First-principles data

At the HSE06 (VASP, unrelaxed) level, the in-film In-on-Si substitution with 8 Ti and 2 Si neighbours at the a-Ti0.50Si0.50-on-Si contact (site 22, wide sample 4) shows an energy change on segregation from the bulk of -0.69 eV and an electron SBH shift of -0.002 eV.
According to r2SCAN (our DFT code, unrelaxed, k points: 2, spin orbit: False), silicon contacted by amorphous Ti0.50Si0.50 (sample 14) with Sb in place of Si at site 1 of plane 5 (4 neighboring Si atoms) has an energy change on segregation from the bulk of 0.04 eV and an electron SBH shift of -0.787 eV.